pristine surface of amorphous InGaZnO4, surface In atom (bonded to 4 O, and to N of the adsorbate; 1.0 Å below the adsorbate-free surface's top heavy atom) beside intact adsorbed In(NMe2)3, adsorption density 0.86 nm⁻² / PBEsol ΔSCF on r²SCAN+rVV10 geometries (remark: its lab check passed, but had no case like this; one small patch, and a learned potential made the glass; its calibration, in a metal, may not carry over) / In 3d5/2 XPS peak position on a binding-energy scale zeroed at the adsorbate-free surface's vacuum level and calibrated with one measured line 450.07 eV
amorphous In-Ga-Zn oxide (In:Ga:Zn = 1:4:1), Ga atom (bonded to 4 O; 3.52 Å from the defect) at an O vacancy (charge +2; the missing O was bonded to 3 Ga; nearest metals Ga at 2.0 Å, Ga at 2.1 Å, Ga at 2.2 Å, Ga at 2.9 Å and Ga at 3.5 Å) / HSE06 on r²SCAN geometries (remark: such values missed their lab check; a learned potential made the glass; includes a lasting rearrangement of the glass) / NQCC C_Q for Ga-71 15.8 MHz
gas-phase reaction AlCl3 + H2O → AlCl2(OH) + HCl / PBE0-D3(BJ) (remark: not checked against measurements) / ΔH(298 K) of reaction 20.0 kJ mol⁻¹ / reaction entropy ΔSr (298 K, 1 bar) 8 J/(mol K)
freestanding (111)-oriented Hf0.5Zr0.5O2 thin film 5 cation layers thick, cut from the ferroelectric orthorhombic Pca2_1 phase, polarization along c, Hf and Zr on alternating planes, (1×2) surface cell of 91 Å² with 3 OH⁻ bound to the positive side and 3 H⁺ to the negative side / one-shot HSE06 on r²SCAN+rVV10 orbitals and geometries (remark: not checked against measurements; includes the effect of the field from its faces' net charge) / surface excess energy per unit area relative to the parent crystal and gaseous H2O at 0 K, averaged over both sides 0.892 J/m2 / relative energy ΔE taking the bulk m-phase (P21/c) and isolated H2O at 0 K as zero 318.8 meV per cation / E(products) − E(reactants) per pair of charges put on the faces when the bare slab takes up H2O -1.524 eV
BaTiO3(001) thin-film capacitor (polar tetragonal P4mm phase) with Rh-terminated RhAl(001) electrodes at zero bias (short circuit), thickness 17 cation planes, terminated by BaO, RhAl in the CsCl structure strained to match the ferroelectric, abrupt junctions, single-domain state / r²SCAN+rVV10 (remark: not checked against measurements; the electrode is strained by up to 5.7%) / normal component of the electric field within the film (negative if directed against the polarisation) 0.1 MV/cm
B in place of one N atom 0.8 Å below the N-terminated ε-TaN(10-11) surface / r²SCAN+rVV10 on rescaled rev-vdW-DF2 geometries (remark: the same calculation in rev-vdW-DF2 missed its lab check on pure metals) / substitution energy (B taken from gaseous BH3 minus 3/2 H2, N returned to gaseous NH3 minus 3/2 H2) 0.81 eV / E_segr from a like site at 4.8 Å depth to this site (negative if exothermic) -0.24 eV
diamond cubic Si (Fd-3m), H_i–Ge_Si pair, spin-polarized, total moment 1 μB at charge state 0 and 0 μB at charge state -1, not the lowest-energy structure but a metastable one at charge state 0 / DFT (r2SCAN) (remark: one charge is never the lowest (negative U)) / total mass-weighted distortion ΔQ (0/-1) 1.67 amu^½ Å / ΔR_max between charge states 0 and -1 0.20 Å
amorphous 4:1:1 indium-gallium-zinc oxide, O atom (bonded to 3 In; 3.07 Å from the defect) at interstitial H (charge +1; as a hydroxyl; nearest metals In at 2.7 Å, In at 2.8 Å, In at 2.9 Å, In at 3.0 Å and In at 3.1 Å) / LAK on r²SCAN geometries (remark: such values missed their lab check; a learned potential made the glass; includes a lasting rearrangement of the glass) / ¹⁷O NMR quadrupolar coupling parameter C_Q 4.55 MHz